Computed values

- non-crystalline Al0.66Ta0.2Hf0.14O1.77: r²SCAN+rVV10 (remark: a learned potential made the glass) volumetric mass density 5.618 g cm⁻³, Young's modulus of elasticity 156.204 GPa, ⟨CN_cation⟩ 5.184, mean bond distance 1.906 Å, per-atom formation energy -3.259 eV per atom
- a-Zr0.74Mo0.26: r2SCAN (remark: a learned potential made the glass) volumetric mass density 7.235 g cm⁻³, average coordination number 12.563, mean bond distance 3.129 Å, per-atom formation energy 0.134 eV per atom
- non-crystalline Si0.94La0.06O1.97: r²SCAN+rVV10 (remark: a learned potential made the glass) volumetric mass density 2.410 g cm⁻³, Young's modulus of elasticity 63.774 GPa, ⟨CN_cation⟩ 4.064, mean bond distance 1.672 Å, per-atom formation energy -3.007 eV per atom
- amorphous In48Sn34Si18 oxide: r²SCAN+rVV10 (remark: a learned potential made the glass) volumetric mass density 5.979 g cm⁻³, Young's modulus of elasticity 105.533 GPa, ⟨CN_cation⟩ 5.423, mean bond distance 2.053 Å, per-atom formation energy -1.991 eV per atom